Zr2Ti2CrN5 (space group I4/mmm) | HSE06 (remark: doubtful: it includes the strain energy of another functional's geometry) | formation energy per atom -1.54 eV/atom
TaV3Co2 (space group Fmm2) | MACE-MPA-0 (machine-learned potential) | formation energy per atom -0.10 eV/atom